DFT results

PdNi₂Ge₂ (P1, triclinic) was studied in HSE06, where its DOS within ~0.4 eV of EF equals 0.280 states/eV per atom.
Within TM, Ca(Sr) in infinite-layer SrCuO₂ (P4/mmm, tetragonal) (1/8 substitution) is found to have a DOS within ~0.4 eV of EF of 0.187 states/eV per atom.
Ba2LuWO6 (Fm-3m) was studied in LDA, where its DOS within ~0.4 eV of EF equals 0.289 states/eV per atom.
Within PBEsol, Rh(Al)× (site 1 of 2) in RhNiAl₂ (P4/mmm, tetragonal) (24-atom supercell) (remark: doubtful: the average over energy may be far from the value at the Fermi level itself, and can even change the other way) is found to have a DOS within ~0.4 eV of EF of 0.515 states/eV per atom.